{"compound": "H transfer to the surface (SiH₃CH₃* → SiH₂CH₃* + H*) on the Si-terminated NbSi₂(101̄2) slab with a preadsorbed I layer of 5.2 atoms nm⁻²", "system": "A = 1.53 nm²", "method": "RPBE//rev-vdW-DF2", "remark": "the surface itself rearranges; the layer rearranges into a higher form than its reference, and a lower one may exist; any barrier to entering the layer is left out", "apparent activation energy relative to the gas-phase reactant [eV]": 0.50}
{"compound": "polar orthorhombic (Pca21) HfO₂ with Ti on 6.25% of the cation sites", "system": "coherent with the (111) plane of the polar phase at -2% biaxial strain, in its own most stable orientation, one SQS supercell (Hf₃₀Ti₂O₆₄)", "method": "HSE06 on r²SCAN+rVV10 geometries", "remark": "not checked against measurements", "film energy relative to the polar orthorhombic phase (Pca2_1) film [meV per formula unit]": -0.7}
{"compound": "Si-doped Zn₂SnO₄ (P₄₁₂₂) with 3.12% of the Zn sites substituted (7.7×10²⁰ cm⁻³)", "system": "neutral dopant in a periodic supercell, site coordinated by 4 O, undoped r2SCAN lattice parameters, site symmetry 2, without SOC", "method": "LAK on r²SCAN geometries", "remark": "the same calculation in HSE06 missed its lab check; another form is close in energy, and other methods may prefer it", "calculated energy gap change due to doping, between the band edges of host character [eV]": -0.098}
{"compound": "fluorinated monoclinic HfO2(001), with 7.6 bridging F per nm²", "system": "surface Hf atom (bonded to 4 O and 2 F, and to N of the adsorbate; 0.9 Å below the adsorbate-free surface's top heavy atom) beside intact adsorbed SiMe2(NMe2)2, coverage 0.95 per nm²", "method": "r²SCAN ΔSCF on r²SCAN+rVV10 geometries", "remark": "its lab check passed, but had no case like this; one of several forms of this termination; the surface is metastable, as it has a lower form; less sure for a transition metal in a compound", "hafnium 4f7/2 core-electron binding energy shift (ΔCEBE) from the same level in the substrate [eV]": 0.09, "Hf 4f7/2 core-level shift excluding final-state screening, relative to the same line of the substrate [eV]": -0.04, "Hf 4f7/2 final-state shift vs. the substrate line [eV]": 0.13}
{"compound": "α-Al2O3", "space_group": "R-3c", "system": "interstitial Ir, charge +2, spin 1/2, about Ci symmetry, nucleus: O with 4 Al at 1.90 to 2.15 Å and 1 Ir at 2.03 Å, 2.03 Å from the atom with the most spin, mean of 4 alike", "method": "r²SCAN on HSE06 geometries", "¹⁷O CQ [MHz]": -4.06, "site spin magnetisation (Voronoi-cell integration) [electrons]": 0.004}
{"compound": "hydroxylated α-cristobalite SiO₂(101) (single silanols, 4.9 OH/nm²)", "system": "reaction O-H* + SiCl4 + NMe3 → O-SiCl3* + NMe3·HCl (first ligand exchange), simulation cell of area 1.63 nm²", "method": "HSE06-D3(BJ)//r²SCAN+rVV10 with a CCSD(T) cluster correction", "remark": "not checked against measurements", "co-adsorption energy of both molecules before reaction, negative if bound [eV]": -1.39, "ΔE_rxn (separated reactants → separated products) [eV]": -1.22, "energy of the adsorbed products relative to the separated reactants, prior to desorption [eV]": -2.73, "desorption energy of the gas-phase product [eV]": 1.51}
{"compound": "Sr atom inserted into amorphous HfO₂", "system": "q = +2, EF = Eg/2 above the VBM, average of the lowest-energy sites of all cells", "method": "DD-PBE0 on r²SCAN geometries", "remark": "not checked against measurements; a learned potential made the glass; the glass settled further in some cells", "insertion energy relative to an isolated Sr atom [eV]": -5.08}
{"compound": "O vacancy with added N near the amorphous SiO₂/amorphous InGaZnO₄ interface", "system": "d_int = 5.6 Å (in a-SiO₂, from interface #1)", "method": "TASK", "remark": "one site in one model; includes a wider rearrangement of the stack; an unsure charge correction; the same calculation in HSE06 missed its lab check", "ε(+3/+2) − E_VBM, a-InGaZnO₄ [eV]": 0.46}
{"compound": "CaF₂ surface with (111) orientation", "system": "ligand transfer F* + SiCl2(CH3)2 → Cl* + SiFCl(CH3)2, which hands Cl to a top Ca atom (originally bonded to 7 F), cell area 1.52 nm²", "method": "rev-vdW-DF2//r²SCAN+rVV10", "remark": "not checked against measurements", "reactant adsorption energy before reaction (negative means binding) [eV]": -0.36, "ΔE_rxn (separated reactants → separated products) [eV]": -0.54, "ΔE_rxn (separated reactants → adsorbed products, before desorption) [eV]": -0.94, "product desorption energy [eV]": 0.40}
{"compound": "reaction [Sc(H₃SiO₄)(H₂O)₅]²⁺ + H₃SiO₄⁻ ⇌ [Sc(H₃SiO₄)₂(H₂O)₄]⁺ + H₂O in aqueous solution", "system": "ligand, in any protonation state: silicate", "method": "PBE0-D3(BJ)/SMD//B3LYP-D4 with 12 explicit outer waters", "remark": "the same calculation in ωB97M-V/SMD missed its lab check; the method's mean absolute error on like measurements is 3.3 log units", "log10 of the association constant at 25 °C": 7.8}
{"compound": "cassiterite (tin(IV) oxide)", "system": "substitutional Al impurity at the Sn site (AlSn), spin state with total moment 1 μB for defect charge 0 and 0 μB for defect charge -1", "method": "HISS + one-dimensional multiphonon theory with HSE06 coupling", "remark": "the carrier changes its orbital on the way; other routes probably dominate; such values missed their lab check badly, and real capture can be far faster", "direct non-radiative multiphonon capture cross-section for electrons at 300 K, defect initially in charge state 0 [cm²]": 2.7e-22}
{"compound": "Dy/F co-substituted anatase TiO₂ with 1 Dy on the Ti sublattice and 1 F on the O sublattice per 16 f.u.", "system": "stress-free Pm cell, most stable ordering found, in the frame of the ideal anatase cell with a ≤ b", "method": "PBEsol", "remark": "not checked against measurements; functionals give different space groups; includes local shifts around the defects", "average polar displacement of Ti along a [Å]": 0.000, "average polar shift of Ti in the b direction [Å]": 0.008, "average polar shift of Ti in the c direction [Å]": 0.021}
{"compound": "gallium mononitride (GaN)", "system": "Mn–Sn defect pair (MnGa–SnGa), most stable configuration of each charge state", "method": "HSE06", "remark": "not checked against measurements", "lowest principal elastic dipole moment at charge 0 (positive sign: defect expands the lattice) [eV]": 12.5, "median of the three elastic dipole tensor eigenvalues for the defect with charge 0 (positive when the crystal tends to expand) [eV]": 12.8, "elastic dipole tensor, max. principal value (q = 0, > 0 for expansion) [eV]": 13.5}
{"compound": "SnF4(001)", "system": "reaction Sn* + F* + Hdmae(g) → Sn(dmae)* + HF(g) (dmae = 2-dimethylaminoethoxide) at a top Sn atom (originally bonded to 6 F), 1.65 nm² cell", "method": "HSE06-D3(BJ)//r²SCAN+rVV10", "remark": "not checked against measurements", "reaction energy of the ligand uptake step [eV]": -1.17}
{"compound": "rhombohedral aluminium trifluoride", "system": "substitutional Br impurity at the F site (BrF)", "method": "HSE06", "photoluminescence linewidth at 300 K for recombination of a conduction-band electron with the defect in charge state +1 [eV]": 0.85}
{"compound": "Zn₂SnO₄ (P₄₁₂₂):F_O 6.25%, 3.1×10²¹ cm⁻³", "system": "periodic array of neutral dopants, site beside 3 Zn and 1 Sn, at the undoped r2SCAN lattice, site symmetry 1, no SOC", "method": "r2SCAN", "remark": "the same calculation in HSE06 missed its lab check; another form is close in energy, and other methods may prefer it", "calculated change in Eg on adding as many electrons to the undoped host in jellium [eV]": -0.042, "optical band gap widening (undoped host, same electron concentration, jellium background) [eV]": 1.892, "optical effective mass m*_opt of the dopant-free host with as many extra electrons and a uniform neutralizing background [m_0]": 0.585, "unscreened plasma frequency of the undoped host with the same number of electrons in a jellium background [eV]": 2.70}
{"compound": "Al(N(CH3)2)3 adsorbed on Al-terminated RuAl(100) precovered with 1.9 (EtCp) per nm²", "system": "A = 1.61 nm²", "method": "rev-vdW-DF2", "remark": "the layer has a lower arrangement that the search missed; the search may have missed a lower arrangement of the layer; a rough estimate, and no saddle", "E_pen through the adlayer (relative to the gas phase) [eV]": 0.28}
{"compound": "threefold-coordinated In atom (two P neighbors, one O neighbor, one dangling bond) near the HfO₂/In-terminated InP(001) interface", "system": "1.0 Å deep in InP, measured from interface 2, its cation-terminated (001) bottom face adjoining HfO₂", "method": "HSE06", "remark": "one site in one model; the carrier is trapped on other atoms nearby; a charge may be bound only by the small cell", "total spin magnetization in charge state 0 [μ_B]": 1, "shortest bond length of the In atom, to O, charge state 0 [Å]": 2.112, "Q(In) from IAO analysis, charge state 0 [e]": 0.75, "largest Hirshfeld atomic magnetic moment, on In, in charge state 0 [μ_B]": 0.23}
{"compound": "niobium trialuminide (NbAl₃)", "space_group": "I4/mmm", "system": "substitutional La impurity at the Al site (LaAl), energetically preferred site among the inequivalent ones", "method": "PBEsol on r²SCAN geometries", "remark": "not checked against measurements", "defect formation energy of dissolved La, chemical potentials fixed by bulk La and bulk Al [eV]": 2.97}
{"compound": "MgZn7Se8", "space_group": "F-43m", "system": "Pt on Zn's site, an ordered alloy, on the 4b site with 4 Se neighbours at a mean 2.47 Å", "method": "HSE06", "remark": "a charge may not be stable", "lowest stable charge state [e]": -2}
{"compound": "B-for-Si substitution at a Si dangling bond whose Si is back-bonded to two C and one N, near the nitrided SiO₂/4H-SiC(112̄0) interface", "system": "0.7 Å deep in the 4H-SiC, measured from interface 2", "method": "HSE06", "remark": "one site in one model; this method missed its lab check", "Fermi contact coupling of 11B at the atom carrying the most spin, charge state -1 [MHz]": 41.7}
{"compound": "beta-gallium sesquioxide", "system": "Zr–O defect pair (Zr(Ga)–Oᵢ), charge 0, spin 1/2, on the Ga site with 6 O at a mean 2.00 Å, about C1 symmetry, nucleus: O with 1 Ga at 2.00 Å, 2 O at 2.05 to 2.19 Å and 1 Zr at 2.08 Å, part of the defect and with the most spin", "method": "r²SCAN on HSE06 geometries", "remark": "this charge is never the stable one", "¹⁷O CQ [MHz]": -7.70, "site spin magnetisation (Voronoi-cell integration) [electrons]": 0.591}
{"compound": "HfSiO4", "space_group": "I41/amd", "system": "Zn on Hf's site, charge -1, spin 1/2, about Cs symmetry, nucleus: O with 1 Si at 1.62 Å, 1 Hf at 2.16 Å and 1 Zn at 2.16 Å, 2.59 Å from the atom with the most spin", "method": "r²SCAN on HSE06 geometries", "remark": "this charge is never the stable one; in a test radical the isotropic part was over 25% off the all-electron value", "¹⁷O hyperfine coupling (Axx + Ayy + Azz)/3 [MHz]": -7.41, "¹⁷O anisotropic HFCC A_aniso (A∥ = A_iso + 2A_aniso) [MHz]": -3.81}
{"compound": "amorphous In-Ga-Zn-O (In:Ga:Zn = 4:1:1)", "system": "In atom (neighbours O at 2.12, 2.14, 2.15, 2.17 and 2.24 Å; H at 2.07 Å; nearest metal In at 3.18 Å; 2.07 Å from the defect) at an O vacancy holding two H (charge +2; as one H on metal and a hydroxyl; the missing O was bonded to 3 In; nearest metals In at 2.1 Å, In at 2.1 Å, In at 2.2 Å, In at 3.0 Å and In at 3.5 Å)", "method": "r2SCAN", "remark": "such values missed their lab check, which had only other elements; a learned potential made the glass; the structure isn't a minimum in HSE06; the sign means little, as η is near 1", "¹¹⁵In quadrupolar coupling constant C_Q [MHz]": -104, "η (EFG)": 0.98}
{"compound": "Ca-doped GaAs (F-43m, 6.25% of Ga sites substituted, 1.4×10²¹ cm⁻³)", "system": "periodic neutral impurities, r2SCAN lattice of the undoped host, spin-orbit coupling neglected", "method": "TASK on r²SCAN geometries", "remark": "the same calculation in HSE06 missed its lab check", "Burstein–Moss shift of the undoped host at the same hole concentration in the rigid-band approximation [eV]": 0.637, "rigid-band optical mass of the undoped host at the same hole density [m_0]": 0.425, "unscreened plasma frequency ħω_p (rigid-band model of the undoped host, same hole density) [eV]": 2.11}
{"compound": "isolated Ge adatom on F-covered Si(111) (F bound 1:1 to the top-layer Si atoms)", "method": "r²SCAN+rVV10", "remark": "a lower site may have been missed; an idealized termination", "shortest distance to an F atom at the transition state of the lowest-barrier hop [Å]": 2.18, "adatom height at the transition state of the easiest hop, relative to the clean surface's outermost atom [Å]": 0.78, "magnitude of the adatom's Hirshfeld magnetic moment (spin only) at the easiest hop's transition state [μ_B]": 1.27}
{"compound": "In-vacancy defect near the interface of pseudomorphically strained In₀.₅Ga₀.₅As on InP(001)", "system": "distance from interface 1 into In₀.₅Ga₀.₅As = 5.1 Å, 4 bonds to As", "method": "HSE06", "remark": "one site in one model; the defect moves or rebonds away from this site; not converged with the cell's size; this method missed its lab check", "+1/-2 trap level above the InP valence band edge [eV]": 0.95, "depth of the (+1/-2) level below the InP conduction band minimum [eV]": 0.37}
{"compound": "La-doped ferroelectric orthorhombic HfO₂ (Pca2_1, 12.5% of cation sites) with charge-compensating vacancies on 3.12% of the O sites and the dopants successively filling adjacent cation planes perpendicular to the a axis", "system": "Hf₂₈La₄O₆₂ cell at its equilibrium lattice parameters", "method": "LDA", "remark": "not checked against measurements", "calculated electronic band gap (counting any defect levels) [eV]": 3.73}
{"compound": "W_6 adsorbed on pristine rutile TiO₂(110)", "system": "energetically best mounded or standing shape", "method": "r²SCAN+rVV10", "remark": "depends on the slab's thickness", "minimum intra-cluster W-W bond length [Å]": 2.40, "shortest bond length to surface O [Å]": 2.05, "net Bader charge of the cluster [e]": 3.06, "net spin magnetization of the cluster by Hirshfeld partitioning [μ_B]": 0.9, "metal–support adhesion energy of the whole cluster, with the free cluster held in its adsorbed shape (positive if bound) [eV]": 12.53}
{"compound": "FeCl₂ surface with (101̄4) orientation", "system": "reaction Fe* + 2 Cl* + 2 HI(g) → Fe vacancy + FeI2(g) + 2 HCl(g) at a top Fe atom (originally bonded to 5 Cl), cell area 1.50 nm²", "method": "HSE06-D3(BJ)//r²SCAN+rVV10", "remark": "r2SCAN+rVV10 missed its lab check on which materials etch; includes a rearrangement of the surface; the vacancy's form may be peculiar to r2SCAN+rVV10", "overall reaction energy, normalised to the number of atoms removed [eV]": 3.26}
{"compound": "gaseous Cu(NH3)", "system": "name: amminecopper", "method": "ωB97M-V//ωB97X-D3(BJ)", "Cu 4s character of the excess-electron orbital in the fragmented anion [%]": 98, "RMS radius of the excess-electron orbital in the fragmented anion [Å]": 2.2}
{"compound": "[TeO₃]2− in water", "system": "trigonal pyramidal, S = 0", "method": "B3LYP-D4/C-PCM with no outer waters", "harmonic wavenumber of the highest-frequency mode [cm⁻¹]": 694}